Computed values

scandium thiophosphate (I-4)
functional: AM05
CBM effective mass: 1.49 m0